First-principles data

formula; symmetry; system; functional; remark; result
tetragonal Ba2TeH2; I4/mmm, #139; (100) surface, d_slab = 13.0 Å; HSE06; -; γ_surf 0.74 J m⁻²
trigonal Ca2PbI6; P-31m, #162; 2D sheet, 3 monolayers; r2SCAN+D3(BJ); -; EA 2.85 eV
monoclinic Fe2Ir3RhPt3; Cm, #8; -; MACE-MPA-0 (machine-learned potential); not the ground state; bulk modulus B 277 GPa
stannite copper cadmium germanium selenide; I-42m, #121; silver substitutional on cadmium (AgCd), 1 in every 5 substituted; vdW-DF2; doubtful: it includes the strain energy of another functional's geometry; ΔE_sub 0.82 eV
trigonal CsK2Br3; P-3m1, #164; selenium substitutional on bromine (SeBr) (next to 6 K), 1 in every 12 substituted; vdW-DF-cx; -; "total magnetic moment per cell 1 μB; highest spin magnetic moment among all atomic sites 0.896 μB"
monoclinic In4GaPAs4; Cm, #8; -; HLE16; -; average electron effective mass 0.03 m_e
trigonal Mg3RhAg2; P-3m1, #164; (10-10) surface, d_slab = 3.9 Å; r²SCAN; -; DOS near E_F (about ±0.2 eV) 0.315 states/eV per atom
orthorhombic YScIn2N4; Cmmm, #65; neutral missing yttrium atom (VY), 32 atoms per supercell; r²SCAN; -; "calculated largest energy gap near the Fermi level 0.566 eV; calculated gap between the highest occupied and lowest unoccupied levels 0.000 eV"
cubic CaYAuSn; F-43m, #216; (110) surface, d_slab = 7.8 Å; GGA-PBEsol; doubtful; DOS near E_F (about ±0.2 eV) 0.400 states/eV per atom
tetragonal CaMg2Cu2; I4/mmm, #139; neutral copper self-interstitial (Cu_{i}), 25-atom supercell, referenced to the pure elements; OFR2; doubtful: it includes the strain energy of another functional's geometry; formation energy E_f 1.03 eV
Ru3CuAl8; Immm; -; HSE06; -; calculated VBM–CBM gap 0.00 eV
tetragonal YNi2SiP; I4mm, #107; -; r²SCAN; -; DOS near E_F (about ±0.2 eV) 0.402 states/eV per atom